Simulation summary

bare (001) surface of monoclinic ZrO2, etch step CF4(g) → CF3 (on 1 O and 1 Zr) + F (on 2 Zr) (CF4 breaking its C-F bond), 1.07 nm² slab model by r²SCAN+rVV10 (remark: the surface is metastable, as it has a lower form) → fluorine–carbon separation in the transition state for the bond that breaks 1.96 angstrom, lower-bound value of the transition structure's imaginary frequency 327 cm-1